First-principles data

transition-state theory on RPBE//r2SCAN+rVV10 gives the ligand transfer O* + TaF5 → O-TaF4* + F*, which hands F to a top Si atom (originally bonded to 4 O) on amorphous SiO2 with 1.4 free OH per nm² (1.45 nm² cell) (remark: not checked against measurements; a higher saddle may lie on the way; a lower path may exist; one patch of a glass that a learned potential made; the barrier may be largely the molecule's release from another site; the site is in a strained three-membered ring; the surface is metastable, as it has a lower form; this method's largest rise lies between other states) a log10 of the rate per vacant site in s⁻¹ for barrier crossing from the gas phase, 1 Torr and 150 °C of -12.6, a log10 of the rate per vacant site in s⁻¹ for barrier crossing from the gas phase, 1 Torr and 250 °C of -10.3, a log10 of the rate per vacant site in s⁻¹ for barrier crossing from the gas phase, 1 Torr and 350 °C of -8.7, a log10 of the rate coefficient in s⁻¹ for crossing the activation barrier from the adsorbed state, 150 °C of -1.8, a log10 of the rate coefficient in s⁻¹ for crossing the activation barrier from the adsorbed state, 250 °C of 0.8 and a log10 of the rate coefficient in s⁻¹ for crossing the activation barrier from the adsorbed state, 350 °C of 2.5.